Task: estimate the r2SCAN+rVV10 result for a freestanding Hf₀.₅Zr₀.₅O₂ membrane with (101) faces and 6 cation layers, derived from the tetragonal P42/nmc polymorph (3.6 × 3.6 × 5.2 Å indexing cell, Hf and Zr planes alternating, bare, 2 Hf replaced by In with 1 O vacancy per 45 Å², dopants in the central layers) (remark: not checked against measurements; the doped film is only metastable).
Answer: dopant-induced mean bond-vector change of cation layer 1 (counted from each surface and averaged over both faces) 0.18 angstrom, dopant-induced mean bond-vector change of cation layer 2 (counted from each surface and averaged over both faces) 0.27 angstrom and dopant-induced mean bond-vector change of cation layer 3 (counted from each surface and averaged over both faces) 0.23 angstrom